DFT results

Formula, Space group, Case, Method, Result
(1 1 0)-oriented CuIn₄ surface, Ccce, 8.2 Å thick layer, PBEsol, work function φ 3.97 eV
S₂ScSi₂V, P4mm, "vanadium-site Cr, 1 out of 4", PBE, unit-cell edge length a 3.464 Å; c 7.765 Å; average distance from the dopant site to its 9 nearest neighbors 2.601 Å; change in average atomic volume 0.390 %